Calculated properties

Q: What does harmonic transition-state theory on rev-vdW-DF2 give for cyclo[CCH(O)CHCHCH]* + * → cyclo[C(O)CCHCHCH]* + H* over Cu(111) (remark: this method missed its lab check on barriers)?
A: The log10 of the forward rate constant in s⁻¹ (200 °C) is 10.1, the log10 of the forward rate constant in s⁻¹ (300 °C) is 10.7, the log10 of the forward rate constant in s⁻¹ (400 °C) is 11.1 and the log10 of the backward rate constant in s⁻¹ (300 °C, per site at unit coverages) is 7.5.

Q: What does HSE06 give for W on Hf's site in HfO2 (space group Pca21) (charge +1, spin 1/2, about C1 symmetry, nucleus: W with 7 O at 1.93 to 2.20 Å, part of the defect and with the most spin) (remark: transition-metal guests' couplings missed their lab check; the electron may be partly the host's own; the orbital term is left out, and may be large; the isotropic part lacks core polarization; in a test radical the isotropic part was over 25% off the all-electron value)?
A: The axial ¹⁸³W hyperfine coupling b (A∥ = a + 2b) is -33.9 MHz.

Q: What does ωB97M-V//r²SCAN+rVV10 give for the ligand transfer F* + In(CH3)3 → CH3* + InF(CH3)2, which hands CH3 to a top Li atom (originally bonded to 5 F) on LiF(100) (1.18 nm² cell) (remark: r2SCAN+rVV10 missed its lab check on barriers; no saddle was found; the ligand ends on another atom)?
A: The activation barrier (from the adsorbed state) is 3.05 eV.

Task: estimate the r²SCAN+rVV10 on r²SCAN geometries result for the recoil ejection of Al from the surface of reconstructed amorphous Al$_{2}$O$_{3}$ with F (0 K, 1.11 nm² cell, Al kicked outward along the normal, 3 Al-O and 1 Al-F bonds to the surface, 2.74 Å below the topmost atom) (remark: not checked against measurements; a learned potential made the glass).
Answer: frozen-atom removal energy (to take neutral Al far away with every atom frozen) 17.29 eV

Q: What does RPBE on rescaled r²SCAN geometries give for the point defect He$_{\mathrm{i}}$ in NW (space group Pm$\bar{3}$m, #221) (in a 1 bar helium atmosphere, barring compound formation) (remark: not checked against measurements)?
A: The log10 of the solubility in He atoms per host atom (100 °C) is -31.8, the log10 of the solubility in He atoms per host atom (400 °C) is -20.9 and the log10 of the solubility in He atoms per host atom (800 °C) is -15.9.

Q: What does r²SCAN+rVV10 give for the Ru/o-Hf$_{0.5}$Zr$_{0.5}$O$_{2}$/Ru stack in short circuit ((111)-oriented Pca2_1 film, (0001)-oriented metal) (6 cation planes thick, ordered alloy, hcp Ru strained to fit the film, abrupt single-domain model, polarization counted from cubic fluorite, with Mo in place of all the outermost cations and 1 O added for each outermost cation at its top interface, polarized away from the top interface) (remark: not checked against measurements)?
A: The out-of-plane zero-field polarization of the structure in the film's middle (counted from cubic fluorite) is 25.9 μC/cm², the electric displacement field in the film's middle is 24.7 μC/cm², the out-of-plane strain in the film's middle (relative to the bulk at the same in-plane lattice) is 0.4 % and the mean out-of-plane polar cation-anion offset in the bulk is 0.17 Å.

Q: What does RPBE on r²SCAN geometries give for magnesium diffusing interstitially in CTa$_{2}$ (space group P$\bar{3}$m1, #164) (remark: not checked against measurements)?
A: The migration barrier (within the (001) plane) is 3.10 eV, the upper bound on the migration barrier (in all three dimensions) is 4.31 eV and the solution energy at the highest saddle (against bulk Mg) is 10.14 eV.

Task: estimate the HSE06 on r²SCAN geometries result for an O atom (bonded to 1 In and 2 Ga; 3.13 Å from the defect) at interstitial H (charge +1; as a hydroxyl; nearest metals Ga at 2.5 Å, Ga at 2.6 Å, In at 2.8 Å, Ga at 2.8 Å and Ga at 2.8 Å) in amorphous indium-gallium oxide (1:5 In:Ga) (remark: such values missed their lab check; a learned potential made the glass; includes a lasting rearrangement of the glass).
Answer: quadrupole coupling C_Q of ¹⁷O 5.57 MHz

Q: What does r²SCAN with semicore states give for a Ga atom (bonded to 4 O at 1.81 to 1.90 Å) in amorphous gallium-zinc oxide (1:1 Ga:Zn) (quenched structure 7, no defects) (remark: such values missed their lab check; a learned potential made the glass)?
A: The quadrupole coupling C_Q of ⁷¹Ga is 23.7 MHz.

Task: estimate the HSE06 result for the point defect Mo$_{\mathrm{Zr}}$ in monoclinic O$_{2}$Zr (ground-state configuration in each charge state) (remark: the supercell may bias an open shell's anisotropy; not checked against measurements).
Answer: lowest principal value of the elastic dipole (positive if it expands the crystal) (charge +1, Fermi level at the valence band top) -10.5 eV, middle principal value of the elastic dipole (positive if it expands the crystal) (charge +1, Fermi level at the valence band top) -6.4 eV and highest principal value of the elastic dipole (positive if it expands the crystal) (charge +1, Fermi level at the valence band top) -2.7 eV

Q: What does r2SCAN give for a nearest-neighbor N$_{\mathrm{C}}$–V$_{\mathrm{C}}$ pair in 4H-CSi (space group P6$_{3}$mc, #186) (on a hexagonal C lattice site and a quasi-cubic C lattice site, respectively, total spin moment 1 μB in the 0 charge state and 0 μB in the -1 charge state) (remark: such barriers missed their lab check, and real ones can be far lower)?
A: The classical capture barrier from the configuration-coordinate curves (electron capture at charge 0) is 0.07 eV, the Marcus capture barrier (electron capture at charge 0) is 0.08 eV and the Marcus capture barrier (hole capture at charge -1) is 0.83 eV.

Q: What does HSE06 give for a nearest-neighbor Ge$_{\mathrm{Al}}$–Si$_{\mathrm{Al}}$ pair in wurtzite AlN (charge -1, spin 1/2, about Cs symmetry, nucleus: Al with 4 N at 1.83 to 1.95 Å, 3.24 Å from the atom with the most spin, mean of 2 alike) (remark: this charge is never the stable one; the isotropic part lacks core polarization)?
A: The isotropic ²⁷Al hyperfine coupling a is 8.77 MHz and the axial ²⁷Al hyperfine coupling b (A∥ = a + 2b) is 0.69 MHz.

Q: What does r²SCAN with semicore states give for a Zn atom (bonded to 4 O at 1.86 to 2.22 Å) in amorphous indium-zinc oxide (1:1 In:Zn) (quenched structure 6, no defects) (remark: such values missed their lab check; a learned potential made the glass)?
A: The quadrupole coupling C_Q of ⁶⁷Zn is 34.4 MHz.

Q: What does r²SCAN + T-matrix and Boltzmann transport give for Pb on Si's site in β-Si3N4 (space group P63/m) (neutral, 1e20 defects/cm³) (remark: this method missed its lab check; this method makes the pure crystal's conductivity far too high)?
A: The lattice thermal conductivity at 300 K (perpendicular to c) is 40.4 W/(m K) and the lattice thermal conductivity at 300 K (along c) is 78.4 W/(m K).

Q: What does HSE06 on r²SCAN geometries give for an O atom (neighbours Zn at 2.03 Å (which has 4 O), In at 2.12 Å (5 O), In at 2.20 Å (6 O), In at 2.38 Å (5 O); 3.1 Å from the defect) at an O vacancy holding one H (charge +1; as H on metal; the missing O was bonded to 3 In; nearest metals In at 1.9 Å, In at 2.0 Å, In at 2.1 Å, In at 3.6 Å and In at 3.7 Å) in amorphous indium-zinc oxide (5:1 In:Zn) (remark: such values missed their lab check; a learned potential made the glass)?
A: The quadrupole coupling C_Q of ¹⁷O is 1.23 MHz and the field-gradient asymmetry η is 0.54.

Q: What does HSE06 on r²SCAN geometries give for a Ga atom (neighbours O at 1.82, 1.83 and 1.86 Å; H at 1.63 Å; nearest metal Zn at 2.96 Å; 1.63 Å from the defect) at an O vacancy holding two H (charge 0; as two H on metals; the missing O was bonded to 1 In, 1 Ga and 1 Zn; nearest metals Ga at 1.7 Å, Zn at 2.1 Å, In at 2.2 Å, Zn at 3.4 Å and Ga at 3.5 Å) in amorphous oxide with a metal composition of In:Ga:Zn = 2:1:2 (remark: such values missed their lab check; a learned potential made the glass)?
A: The quadrupole coupling C_Q of ⁷¹Ga is -10.2 MHz and the field-gradient asymmetry η is 0.67.

Task: estimate the r2SCAN result for an In atom (neighbours O at 2.08, 2.15, 2.16, 2.22 and 2.44 Å; H at 1.82 Å; nearest metal Ga at 3.03 Å; 1.82 Å from the defect) at an O vacancy holding one H (charge -1; as H on metal; the missing O was bonded to 3 In and 1 Ga; nearest metals In at 1.6 Å, Ga at 1.7 Å, In at 2.4 Å, In at 2.4 Å and Ga at 3.6 Å) in amorphous In-Ga oxide (In:Ga = 1:1) (remark: such values missed their lab check, which had only other elements; a learned potential made the glass; metals trap two of the electrons, and in HSE06 such forms are almost never as stable as charge +1).
Answer: quadrupole coupling C_Q of ¹¹⁵In -297 MHz and field-gradient asymmetry η 0.59

Task: estimate the harmonic transition-state theory on r²SCAN+rVV10//rev-vdW-DF2 result for the reaction Ti(N(CH3)2)2Cl2* → Ti(N(CH3)2)2Cl* + Cl* on Al-terminated Al3Ti(110) precovered with 8.6 Cl per nm² (cell cross-section 1.4 nm^2) (remark: the same calculation in rev-vdW-DF2 missed its lab check on clean surfaces' barriers; the surface itself rearranges; the layer rearranges into a higher form than its reference, and a lower one may exist; may include a further rebuilding of the surface; the layer is metastable; only an estimate, as no saddle converged; may be too fast, as any rise to the separated fragments isn't counted).
Answer: log10 of the forward rate constant in s⁻¹ (200 °C) -4.6, log10 of the forward rate constant in s⁻¹ (300 °C) -1.7, log10 of the forward rate constant in s⁻¹ (400 °C) 0.4 and log10 of the reaction probability per collision from the gas (300 °C, if the layer doesn't block it) -14.2

Q: What does HSE06-D3(BJ) give for the band of the O-H stretch of weakly hydrogen-bonded OH bonded to Si (the 3rd highest in wavenumber of 3 such; one mode per cell) at the reacting site after the step O-H* + HfI4 → O-HfI3* + HI on alpha-cristobalite SiO$_{2}$ (101) surface carrying 4.9 × 10¹⁴ single silanols/cm² (supercell cross-section 1.6 nm²) (remark: the product may have lower forms)?
A: The mean length of the stretching bonds is 0.966 Å.

Task: estimate the r2SCAN result for an O atom (neighbours Ga at 1.88 Å (which has 5 O), Ga at 1.93 Å (4 O), Ga at 1.94 Å (4 O); 2.35 Å from the defect) at interstitial H (charge -1; as H on metal; nearest metals Ga at 1.7 Å, Ga at 1.9 Å, Ga at 2.7 Å, Ga at 3.3 Å and Ga at 3.4 Å) in amorphous gallium-zinc oxide (5:1 Ga:Zn) (remark: not checked against measurements; a learned potential made the glass; usually not the lowest form at this charge; without the cell's charged background, about 0.2 eV higher per unit of positive charge; with the core hole its sign may differ).
Answer: initial-state O 1s binding-energy shift (relative to its element's mean in the defect-free film) -0.24 eV and initial-state O 1s binding-energy shift (relative to the same atom without the defect) -0.63 eV

Task: estimate the rev-vdW-DF2 result for the band of the antisymmetric La-O stretch of O bonded to Hf and three La (mixed with the Hf-O stretch of OH bonded to Hf and two La; skeletal bend at La bonded to eight O; one mode per cell) at the reacting site before the step O-HfCl3* + H2O → O-HfCl2(OH)* + HCl (earlier: HfCl4 binds at O-H and loses Cl as HCl) on hydroxylated hexagonal La2O3(0001), with 10.0 OH per nm² (1.2 nm² cell) (remark: one of several forms of this termination).
Answer: mean length of the stretching bonds 2.488 Å

Task: estimate the r²SCAN on HSE06 geometries result for the point defect Ca$_{\mathrm{Sn}}$ in rutile O$_{2}$Sn (space group P4$_{2}$/mnm, #136) (charge -1, spin 1/2, about Cs symmetry, nucleus: Sn with 6 O at 2.05 to 2.07 Å, 4.72 Å from the atom with the most spin, mean of 2 alike).
Answer: net spin on the atom (in its Voronoi cell) 0.000 electrons

Q: What does PBEsol on r²SCAN geometries give for an extra Pd atom in amorphous W36Si14N50 (relaxed from the largest voids, mean over sites) (remark: not checked against measurements; a learned potential made the glass; an estimate, as the glass settled further at some sites)?
A: The solution energy (against bulk Pd) is 0.38 eV.

Q: What does RPBE//rev-vdW-DF2 give for the surface reaction of adsorbed SiH$_{4}$ with adsorbed F, giving adsorbed SiH$_{3}$ and HF, on Si-terminated tetragonal MoSi$_{2}$(112) carrying 16.9 pre-adsorbed F per nm² (cell cross-section 1.24 nm^2) (remark: the surface itself rearranges; the layer rearranges into a higher form than its reference, and a lower one may exist; the layer has a lower arrangement that the search missed; the layer rearranges into a lower form than its reference; may include a further rebuilding of the surface; the barrier may be too low, as DFT didn't follow the whole path)?
A: The reverse activation barrier from the separately adsorbed products is 1.43 eV.